Calculated properties

With DFT-PBE, we obtain for rhombohedral CuFeHf<sub>2</sub>O<sub>6</sub> in R3, No. 146 a max. atomic spin moment m<sub>s</sub> of 3.722 μ_B.

With DFT-PBE, we obtain for Hf3Ti2CN4 in R3m an enthalpy of formation of -1.59 eV per atom.

Calculations on tetragonal ordered InAs<sub>0.8</sub>Sb<sub>0.2</sub>(100) in I-4m2, No. 119 (6.6 Å slab) with DFT-r2SCAN (remark: doubtful: it includes the strain energy of another functional's geometry) yield a γ<sub>surf</sub> of 0.57 J m-2.

Calculations on V4MoWO16 in C2 with DFT-PBEsol (remark: doubtful: it relaxed to a cell whose proportions differ from the given one's by over 8%) yield a hole effective mass (harmonic mean over directions) of 2.006 m_0 and a mixing energy relative to V<sub>2</sub>WO<sub>8</sub> and V<sub>2</sub>MoO<sub>8</sub> in the Cmm2 structure of 1.356 meV/atom.

Calculations on monoclinic ZrAsPS<sub>6</sub> in Pm, No. 6 with PET-OMAD-S (machine-learned potential) yield a G<sub>VRH</sub> of 10.10 GPa, a Young's modulus E in the Hill approximation of 25.48 GPa, a maximum zone-centre vibrational frequency of the computational cell of 629.2 cm-1, a mixing energy relative to ZrP<sub>2</sub>S<sub>6</sub> and ZrAs<sub>2</sub>S<sub>6</sub> in the P42/m structure of 1.732 meV/atom, a ν<sub>VRH</sub> of 0.261 and a longitudinal sound speed in the polycrystalline material of 3.323 km s⁻¹.

With WC, we obtain for tetragonal ZrGa<sub>3</sub>(100) in I4/mmm, No. 139 (7.8 Å slab) (remark: doubtful: it includes the strain energy of another functional's geometry) a γ<sub>surf</sub> of 1.69 J m-2.

With DFT-PBEsol, we obtain for cubic MgSc<sub>2</sub>Al in Fm-3m, No. 225 an enthalpy of formation of -0.29 eV per atom.

With MACE-MPA-0 (machine-learned potential), we obtain for orthorhombic IrIn<sub>2</sub> in Fddd, No. 70 an enthalpy of formation of -0.17 eV per atom.